DFT results

Task: estimate the PBEsol result for trigonal CrCsSO6 (space group P312) (120° spin-spiral state).
Answer: largest atomic spin magnetic moment 0.966 μB and ΔE relative to the FM-initialised state -5.631 meV per Cr atom

Task: estimate the PBEsol result for cubic LaRbCs2F6 (space group Fm-3m).
Answer: V/N 24.2 Å3/atom

Task: estimate the GAM result for inverse Heusler CoFe2Si ((001) biaxial strain, ε = +2%).
Answer: mean density of states in a window of roughly ±0.2 eV centred on E_F 0.704 states/eV per atom, ⟨v_F⟩ 3.587 10⁵ m/s, electron spin polarization in an energy window around E_F -41.12 %, largest atomic spin magnetic moment 2.813 μB, E_strain 6.458 meV atom⁻¹ and mean in-plane stress (negative in compression) 5.163 GPa

Q: What does RPA@r²SCAN give for tetragonal V2Sb (space group I4/mmm)?
A: The ΔE_f is -0.14 eV/atom.

Q: What does PBEsol+SOC give for trigonal Al4AgCo3 (space group P3m1)?
A: The mean density of states in a window of roughly ±0.2 eV centred on E_F is 0.845 states/eV per atom, the largest atomic spin magnetic moment is 1.405 μB and the maximum absolute site-resolved orbital moment m_orb is 0.093 μB.

Q: What does PET-MAD-S 1.6 (machine-learned potential) give for AuIn3As2S2 (space group P-4m2)?
A: The frequency of the lowest Γ-point optical mode (negative values denote imaginary frequencies) is -41.54 cm^-1.

Task: estimate the PET-MAD-S 1.6 (machine-learned potential) result for rhombohedral AuGaTe2 (space group R-3m).
Answer: V/N 24.5 Å3/atom

Task: estimate the PBEsol result for tetragonal Cu8V (space group I4/mmm) (remark: not the ground state; without LO-TO splitting).
Answer: highest phonon wavenumber at q = 0 (without LO–TO splitting) 262 cm^-1